DFT results

r2SCAN run on monoclinic Pb2MgZnS4 [Pm], on the lattice of Pb2MgZnSe4 (remark: doubtful: a control may not isolate what it is meant to, or may not be quite as described) finished: conduction-band effective mass = 0.53 m_e
rev-vdW-DF2 run on rhombohedral AlInTe3 [R3m] finished: conduction-band effective mass = 0.27 m_e
AM05 run on monoclinic Au2In2S3Te [C2] finished: conduction-band effective mass = 0.29 m_e
mBJ run on rhombohedral KRhSe2 [R-3m] finished: conduction-band effective mass = 0.45 m_e
HSE06 run on monoclinic K3AsP2 [C2/c] finished: conduction-band effective mass = 1.98 m_e
r2SCAN run on Hf2ZrNi4Sb4 [I-42m] (remark: doubtful: the k-points may have missed a band edge, or a crossing of bands) finished: conduction-band effective mass = 1.16 m_e
optPBE-vdW run on tetragonal BaMoS4 [I41/a] finished: conduction-band effective mass = 1.22 m_e
LDA run on tetragonal MgLi2SnS4 [P-42m] (remark: doubtful) finished: conduction-band effective mass = 0.30 m_e
r2SCAN run on monoclinic In2Ga3P4Sb [Cm], +2.4% uniaxial strain along [010], other dimensions held finished: conduction-band effective mass = 0.08 m_e
HSE06+D3 run on C4H4O2 [P21], at 1.5 GPa finished: conduction-band effective mass = 1.59 m_e
N12-SX run on triclinic Se2S [P1], -2.4% biaxial strain in the (001) plane finished: conduction-band effective mass = 0.46 m_e
r2SCAN+D3(BJ) run on K2TlPO4 [Imm2], +1.5% biaxial strain in the (001) plane, other dimensions held finished: conduction-band effective mass = 0.96 m_e
PBEsol run on rhombohedral Al7As4Sb3 [R3], +2.4% uniaxial strain along [0001] finished: conduction-band effective mass = 0.32 m_e
PBEsol run on tetragonal ScNbO4 [P-4m2], on the lattice of YNbO4 (remark: doubtful) finished: conduction-band effective mass = 0.61 m_e
HSE06 run on cubic Rb2LiPF6 [Fm-3m] (remark: doubtful) finished: conduction-band effective mass = 1.41 m_e
HSE06+D3(BJ) run on monoclinic C6H7N3O3 [P21/c] (remark: doubtful) finished: conduction-band effective mass = 4.08 m_e